Calculated properties

Compound  Symmetry  Functional  ΔEf [eV per atom]
CsNaLu₂O₄ (cesium sodium lutetium oxide)  No. 166  HSE06  -2.8
intermetallic Zr₄Ag₃  No. 139  r²SCAN  -0.1